First-principles data

crystal & space group & system & method & remark & substitution energy [eV] \\
\hline
ordered In0.25Ga0.75Se & P3m1 & Al substitutional on In (Al_In), 1/4 substitution & MACE-MPA-0+D3(BJ) (machine-learned potential) & - & -0.55 \\
Ge3N4 & I-43d & O substitutional on N (O_N), 1/16 substitution & SevenNet-l3i5 (machine-learned potential) & - & -1.07 \\
GaAl2F9 & Cmmm & Cl substitutional on F (Cl_F) (site 4 of 4), 1/18 substitution & PBEsol & - & 3.76 \\
RbKAs2F12 & P-1 & Ge substituting for As, 1 in 4 & r2SCAN & doubtful: it includes the strain energy of another functional's geometry & 1.83 \\